Calculated properties

| Formula | Symmetry | System | Theory | Remark | Result |
|---|---|---|---|---|---|
| CdHgS2 | No. 26 | (010) face, 7.2 Å film | vdW-DF3-opt2 | - | IP 5.96 eV |
| Si15C | No. 35 | - | DFT-r2SCAN | - | unit cell dimension a 7.501 Å; lattice parameter b 14.96 Å; c-axis lattice parameter 5.294 Å |
| Al5P2Sb3 | No. 44 | - | DFT-r2SCAN | - | heat of formation -0.40 eV atom⁻¹ |
| Sr2Au5Al5 | No. 47 | Cu_{Au} (next to 6 Al), 1 in 10 | WC | doubtful: it includes the strain energy of another functional's geometry | substitutional energy 0.84 eV |
| Ba2ScBiO2Te3 | No. 8 | - | DFT-PBEsol | - | average electron effective mass 0.67 m_0 |
| LaYCd6 | P4/mmm | - | DFT-HSE06 | - | average volume per atom 24.2 A^3/atom |
| SbGaTe3 | No. 2 | Ga_{Te}× (site 3 of 3), 30-atom cell, from the pure elements | DFT (LDA) | doubtful: it includes the strain energy of another functional's geometry | defect formation enthalpy ΔH_f 0.77 eV |
| VW4Si3 | No. 140 | - | MACE-MPA-0 (machine-learned potential) | - | average volume per atom 14.0 A^3/atom |